HSEsol run on RuPdGa₂ [P4/mmm, No. 123], (110) surface, 4.3 Å thick film (remark: doubtful: it includes the strain energy of another functional's geometry) finished: surface energy = 1.91 J/m²
HSEsol run on Ti4CoZn3 [P4/mmm], (110) surface, 4.3 Å film (remark: doubtful: it includes the strain energy of another functional's geometry) finished: surface energy = 1.72 J/m²
r2SCAN+SOC run on WSi₂C₃ [Imm2, No. 44], (100) surface, 9.1 Å thick film finished: surface energy = 1.96 J/m²
r2SCAN meta-GGA run on ZrIrAs [P6̄m2, No. 187], (112̄0) surface, 10.8 Å thick film finished: surface energy = 1.75 J/m²
HSE06 hybrid DFT run on SrIr₂CuGa₄ [R3̄m, No. 166], (112̄0) surface, 10.6 Å thick film (remark: doubtful: it includes the strain energy of another functional's geometry) finished: surface energy = 1.05 J/m²
DFT (PBEsol) run on ZrAuIn [P6₃/mmc, No. 194], (112̄0) surface, 9.6 Å thick film finished: surface energy = 1.32 J/m²
r2SCAN meta-GGA run on La₂RuPd [Fm3̄m, No. 225], (110) surface, 10.1 Å thick film finished: surface energy = 0.76 J/m²
MACE-MPA-0 (machine-learned potential) run on WCo₂Al [P4/mmm, No. 123], (110) surface, 7.6 Å thick film finished: surface energy = 2.51 J/m²
HISS run on RuIr₈ [I4/mmm, No. 139], (110) surface, 5.7 Å thick film (remark: doubtful: it includes the strain energy of another functional's geometry) finished: surface energy = 3.69 J/m²
SOGGA run on WP2 [C2/m], (010) surface, 7.9 Å film (remark: doubtful: it includes the strain energy of another functional's geometry) finished: surface energy = 2.22 J/m²
r2SCAN meta-GGA run on BaCo₂Ga₅ [Immm, No. 71], (100) surface, 8.1 Å thick film finished: surface energy = 1.15 J/m²
r2SCAN meta-GGA run on Sc₂HfCu [P4/mmm, No. 123], (110) surface, 8.9 Å thick film finished: surface energy = 1.38 J/m²
EAM (force field) run on FePt₄Pd₄ [I4/mmm, No. 139], (110) surface, 5.8 Å thick film finished: surface energy = 1.72 J/m²
r2SCAN meta-GGA run on LaRh₂P₂ [P4/nmm, No. 129], (100) surface, 8.3 Å thick film finished: surface energy = 1.10 J/m²
PET-MAD-S 1.6 (machine-learned potential) run on Hf₃Rh₂PdGaAl₂ [Amm2, No. 38], (010) surface, 12.4 Å thick film finished: surface energy = 2.28 J/m²
r2SCAN meta-GGA run on Ni₃Au₂CuSn₆ [P3̄1m, No. 162], (112̄0) surface, 3.5 Å thick film finished: surface energy = 0.87 J/m²
DFT (PBEsol) run on Sc₃AgIn₂ [P3̄m1, No. 164], (101̄0) surface, 8.5 Å thick film finished: surface energy = 1.27 J/m²
DFT (PBEsol) run on Ru4Ir4Ni [I4/mmm], (001) surface, 5.6 Å film finished: surface energy = 3.34 J/m²
HSE06 hybrid DFT run on body-centered cubic vanadium, (101̄1) surface, 10.2 Å thick film (remark: doubtful: it includes the strain energy of another functional's geometry) finished: surface energy = 2.61 J/m² [experiment: V (bcc, Im-3m): mean surface energy 2.5 J/m²]
r2SCAN+SOC run on Ti₂Ta [P6/mmm, No. 191], (101̄1) surface, 6.8 Å thick film (remark: doubtful: it includes the strain energy of another functional's geometry) finished: surface energy = 2.26 J/m²
MACE-MPA-0 (machine-learned potential) run on Fe2Pd8Al [C2/m], (001) surface, 5.8 Å film finished: surface energy = 1.70 J/m²
r2SCAN+D4 run on Ba₂HgO₂Br₂ [C2/m, No. 12], (010) surface, 4.2 Å thick film (remark: doubtful: it includes the strain energy of another functional's geometry) finished: surface energy = 0.45 J/m²
r2SCAN+rVV10 run on Pt₇Ni₂ [P3̄1m, No. 162], (112̄0) surface, 9.4 Å thick film (remark: doubtful: it includes the strain energy of another functional's geometry) finished: surface energy = 2.41 J/m²
DFT (PBEsol) run on CdS [R3m], (11-20) surface, 8.2 Å film finished: surface energy = 0.41 J/m²
HISS run on Sr3CaS4 [P4/mmm], (110) surface, 14.7 Å film (remark: doubtful: it includes the strain energy of another functional's geometry) finished: surface energy = 0.42 J/m²
r2SCAN meta-GGA run on Ti2Ni2Al [P4/mbm], (100) surface, 10.1 Å film finished: surface energy = 2.53 J/m²
BEEF-vdW run on KAuC2 [P4/mmm], (110) surface, 14.9 Å film finished: surface energy = 0.20 J/m²
HSE12 run on PdAuIn₂ [P4/mmm, No. 123], (110) surface, 9.4 Å thick film (remark: doubtful: it includes the strain energy of another functional's geometry) finished: surface energy = 0.65 J/m²
r2SCAN meta-GGA run on Rb4Hg2O [C2/m], (010) surface, 4.2 Å film finished: surface energy = 0.17 J/m²
r2SCAN+D3(BJ) run on Sr2Nb2O7 [C2/m], (110) surface, 16.9 Å film finished: surface energy = 0.72 J/m²
DFT-LDA run on Rb₃O₄F [I4/mmm, No. 139], (100) surface, 8.1 Å thick film (remark: doubtful: it includes the strain energy of another functional's geometry) finished: surface energy = 0.38 J/m²
EAM (force field) run on FeCo₂Pt₃Ni₂ [P4mm, No. 99], (110) surface, 9.4 Å thick film finished: surface energy = 2.37 J/m²